Computed values

Compound; Symmetry; Case; Functional; Volume per atom [Å³/atom]
FeCuBr2I2; #1; ε_biax = -1% in the (010) plane; DFT-r2SCAN; 33.3
GeSnC; #22; -; DFT-PBEsol; 18.3